{"compound": "orthorhombic tantalum niobium germanide (Ta₂NbGe₆)", "space_group": "C222", "system": "(001) facet, 6.8 Å slab", "method": "SevenNet-0 (machine-learned potential)", "γ_surf [J/m^2]": 1.2}
{"compound": "orthorhombic magnesium zirconium oxide (MgZr₂O₅)", "space_group": "Cmcm", "system": "(001) facet, 5.2 Å slab", "method": "PBEsol", "γ_surf [J/m^2]": 1.7}
{"compound": "NbAsP", "space_group": "C2/m", "system": "(100) surface, 4.0 Å film", "method": "r2SCAN", "γ_surf [J/m^2]": 1.9}
{"compound": "monoclinic magnesium metasilicate", "space_group": "C2/m", "system": "(100) facet, 20.7 Å slab", "method": "r²SCAN+D3(BJ)", "remark": "doubtful: it includes the strain energy of another functional's geometry", "γ_surf [J/m^2]": 1.4}
{"compound": "CoNiGeSi", "space_group": "Pmc21", "system": "(010) surface, 11.6 Å film", "method": "revPBE", "remark": "doubtful: it includes the strain energy of another functional's geometry", "γ_surf [J/m^2]": 1.9}
{"compound": "rhombohedral Ba₃Al₃SiGe₂", "space_group": "R32", "system": "(10-10) facet, 6.6 Å slab", "method": "r²SCAN+D3(BJ)", "remark": "doubtful: it includes the strain energy of another functional's geometry", "γ_surf [J/m^2]": 0.9}
{"compound": "tetragonal niobium monophosphide", "space_group": "I4₁md", "system": "(110) facet, 5.9 Å slab", "method": "PBE", "remark": "doubtful: it includes the strain energy of another functional's geometry", "γ_surf [J/m^2]": 2.1}
{"compound": "rhombohedral ruthenium palladium silicide (RuPdSi₄)", "space_group": "R-3m", "system": "(11-20) facet, 4.0 Å slab", "method": "PET-OMat-S (machine-learned potential)", "γ_surf [J/m^2]": 1.1}
{"compound": "wurtzite cadmium(II) sulfide", "system": "(10-10) facet, 14.5 Å slab", "method": "r2SCAN", "remark": "doubtful: it includes the strain energy of another functional's geometry", "γ_surf [J/m^2]": 0.4}
{"compound": "Hg2SSe", "space_group": "P3m1", "system": "(11-20) surface, 4.2 Å film", "method": "PBEsol", "γ_surf [J/m^2]": 0.1}
{"compound": "villiaumite (sodium fluoride)", "system": "(001) facet, 7.0 Å slab", "method": "PBE", "γ_surf [J/m^2]": 0.3}
{"compound": "tetragonal TiTaRu₂ intermetallic", "space_group": "P4/mmm", "system": "(110) facet, 6.5 Å slab", "method": "r2SCAN", "remark": "doubtful: it includes the strain energy of another functional's geometry", "γ_surf [J/m^2]": 2.5}